First-principles data

Formula & System & Functional & Remark & Built-in potential at zero displacement field (top minus bottom electron barrier) [V] \\
\hline
slab of hexagonal wurtzite AlN(0001) in contact on both sides with the (0001) surface of short-circuited ruthenium electrodes & 8 cation planes thick, hcp Ru strained to fit the film, abrupt single-domain model, with 1/3 H added for each outermost cation at its top interface & LDA on r2SCAN+rVV10 geometries & not checked against measurements; sensitive to the k-mesh; such voltages were far off in lab checks, mostly with the wrong sign & -0.01 \\
zero-bias junction of FE Hf0.5Zr0.5O2(001) (Pca2_1) with Ti-terminated TiN(111) on both sides & 8 cation planes thick, ordered alloy, rock-salt TiN strained to fit the film, single domain, polarization counted from cubic fluorite, with Al in place of all the outermost cations and 1/2 O removed for each outermost cation at its top interface & RPBE on r2SCAN+rVV10 geometries & not checked against measurements; an interface reacted; such voltages were far off in lab checks, mostly with the wrong sign & 0.50 \\
short-circuited TiN(111)/Al0.67Sc0.33N(0001)/TiN(111) capacitor with a wurtzite film and Ti-terminated electrodes & 8 cation planes thick, ordered alloy with zigzag chains of the rarer cation, rock-salt TiN strained to fit the film, single domain, with Al in place of the metal of the electrode's first plane at its top interface & LDA on r2SCAN+rVV10 geometries & not checked against measurements; the electrode is strained by up to 5.6%; an interface reacted; such voltages were far off in lab checks, mostly with the wrong sign & -0.12 \\
orthorhombic (Pca2_1) ZrO2(111) ferroelectric capacitor with Ru(0001) electrodes at zero bias & 6 cation planes thick, hcp Ru strained to fit the film, abrupt single-domain model, polarization counted from cubic fluorite, with 1/2 O removed and 1/2 N added for each outermost cation at its top interface & TASK on r2SCAN+rVV10 geometries & not checked against measurements; such voltages were far off in lab checks, mostly with the wrong sign & -0.26 \\
parallel-plate capacitor of wurtzite-type Al0.67Sc0.33N(0001) with both Mo(110) plates grounded & 8 cation planes thick, ordered alloy with zigzag chains of the rarer cation, bcc Mo strained to fit the film, single domain, with Ti in place of the metal of the electrode's first plane at its top interface & r2SCAN+rVV10 & not checked against measurements; an interface reacted; such voltages were far off in lab checks, mostly with the wrong sign & -0.58 \\
a shorted capacitor of polar (Pca21) Hf0.5Zr0.5O2 (001) between Mo(110) electrodes & 8 cation planes thick, ordered alloy, bcc Mo strained to fit the film, single domain, polarization counted from cubic fluorite, with Sn in place of all the outermost cations at its top interface & PBEsol on r2SCAN+rVV10 geometries & not checked against measurements; an interface reacted; such voltages were far off in lab checks, mostly with the wrong sign & 0.56 \\
parallel-plate capacitor of wurtzite-type Al0.67Sc0.33N(0001) with both W(110) plates grounded & 8 cation planes thick, ordered alloy with zigzag chains of the rarer cation, bcc W strained to fit the film, abrupt single-domain model, with 1/3 N added for each outermost cation at its top interface & PBEsol on r2SCAN+rVV10 geometries & not checked against measurements; such voltages were far off in lab checks, mostly with the wrong sign & 0.17 \\
a shorted capacitor of wurtzite Al0.67Sc0.33N (0001) on Mo(110) and under Ti-ended TiN(111) & 8 cation planes thick, ordered alloy with zigzag chains of the rarer cation, bcc Mo and rock-salt TiN strained to fit the film, abrupt single-domain model & LDA on r2SCAN+rVV10 geometries & not checked against measurements; the top electrode is strained by up to 5.6%; such voltages were far off in lab checks, mostly with the wrong sign & -0.03 \\